Simulation summary

one-shot HSE06 on r2SCAN+rVV10 orbitals and geometries run on free-standing (101) slab of polar orthorhombic (Pca21) HfO₂ with 8 cation layers, polar axis along c, bare slab, optimized in-plane lattice constants, areas and face labels from the as-cut cell and its polarization (remark: not checked against measurements; the film left that phase as it relaxed, and what it became depends on the search) finished: surface excess energy per unit area relative to the parent crystal, averaged over both sides = 1.084 J m-2, E_rel (reference: bulk monoclinic P21/c) = 379.7 meV per cation
HSE06 on r2SCAN+rVV10 geometries run on a free-standing (011) film of 8 cation layers cut from polar orthorhombic (Pca21) ZrO2, polar axis c, at +1.5% biaxial strain, bare, faces named by its polarization as cut (remark: not checked against measurements; the film left that phase as it relaxed, and what it became depends on the search) finished: slab excess energy over the equally strained bulk, divided by the combined area of both faces = 1.176 J m-2, relative energy (unstrained monoclinic P21/c bulk taken as zero) = 438.5 meV per cation, vacuum-level shift on going from the negatively to the positively polarised face = 0.01 eV
PBEsol on r2SCAN+rVV10 geometries run on free-standing (011) slab of polar orthorhombic (Pca21) Hf₀.₅Zr₀.₅O₂ with 8 cation layers, 5 H₂O adsorbed for every 37 Å² of each face, alternately stacked Hf and Zr planes, polar direction parallel to c (remark: not checked against measurements; includes the effect of the field from its faces' net charge) finished: surface excess energy per unit area relative to the parent crystal and gaseous H₂O at 0 K, averaged over both sides = -0.754 J m-2, ΔE vs. bulk m-phase (P21/c) and free H₂O at 0 K = -165.2 meV per cation